r2SCAN+rVV10 shifted to the HSE06 gap gives KSrSmBr6 in P-31c, no. 163 a refractive index at 589 nm (E ⊥ c) of 1.77 and a refractive index along the c axis at 589 nm of 1.75.
r2SCAN+rVV10 shifted to the HSE06 gap gives CsCdAsBr6 in P312 a refractive index at 589 nm (E ⊥ c) of 2.11 and a refractive index along the c axis at 589 nm of 2.08.
r2SCAN shifted to the HSE06 gap gives RbY(SO4)2 in P2/c, no. 13 an index of refraction at 589 nm for light polarized 24° from the c-axis of 1.59, a nb(589 nm) of 1.63 and a principal refractive index at 589 nm (18° from a) of 1.64.
r2SCAN+rVV10 shifted to the HSE06 gap gives Ba2TiS4 in P21/c a principal refractive index at 589 nm (23° from a) of 2.43, a nb(589 nm) of 2.46 and an index of refraction at 589 nm for light polarized 46° from the c-axis of 2.47.
r2SCAN shifted to the HSE06 gap with spin–orbit coupling gives Li2CaAt4 in C2/m, no. 12 an index of refraction at 589 nm for light polarized 14° from the c-axis of 2.31, a nb(589 nm) of 2.32 and a principal refractive index at 589 nm (40° from a) of 2.33.
r2SCAN shifted to the HSE06 gap predicts that Rb2Sc4O7 in P-31m, no. 162 has a refractive index at 589 nm (E ⊥ c) of 1.90 and a refractive index along the c axis at 589 nm of 1.89.
r2SCAN shifted to the HSE06 gap gives La2HAsO in I-4m2 a refractive index at 589 nm (E ⊥ c) of 3.39 and a refractive index along the c axis at 589 nm of 3.43.
r2SCAN+U shifted to the HSE06 gap gives ZnMnF4 in C2/c, no. 15 a nb(589 nm) of 1.54, an index of refraction at 589 nm for light polarized 10° from the c-axis of 1.54 and an index of refraction at 589 nm approximately perpendicular to the bc-plane of 1.55.
r2SCAN+rVV10 shifted to the HSE06 gap predicts that ZrSnO3 in R-3, no. 148 has a refractive index at 589 nm (E ⊥ c) of 2.27 and a refractive index along the c axis at 589 nm of 2.11.
r2SCAN+U shifted to the HSE06 gap predicts that BaSr2MnO5 in I4/mcm, no. 140 has a refractive index at 589 nm (E ⊥ c) of 2.05 and a refractive index along the c axis at 589 nm of 2.19.
r2SCAN shifted to the HSE06 gap predicts that Ba3In2O5Te in P4/mmm, no. 123 has a refractive index at 589 nm (E ⊥ c) of 2.32 and a refractive index along the c axis at 589 nm of 2.60.
r2SCAN shifted to the HSE06 gap gives MgZn2S3 in Imm2 a na(589 nm) of 2.26, a nb(589 nm) of 2.25 and a refractive index along the c axis at 589 nm of 2.25.
r2SCAN shifted to the HSE06 gap predicts that Cd2TeO5 in C2/c has a principal refractive index at 589 nm (48° from a) of 2.04, an index of refraction at 589 nm for light polarized 28° from the c-axis of 2.06 and a nb(589 nm) of 2.08.
r2SCAN shifted to the HSE06 gap predicts that PtSiP in P21, no. 4 has a refractive index along the c axis at 589 nm of 4.41, a refractive index along a* (λ = 589 nm) of 4.93 and a nb(589 nm) of 4.79.
r2SCAN shifted to the HSE06 gap predicts that RbLu(SeO3)2 in P63mc, no. 186 has a refractive index at 589 nm (E ⊥ c) of 1.82 and a refractive index along the c axis at 589 nm of 1.66.
r2SCAN+rVV10 shifted to the HSE06 gap gives CsNb6I11 in P6322, no. 182 a refractive index at 589 nm (E ⊥ c) of 2.58 and a refractive index along the c axis at 589 nm of 2.73.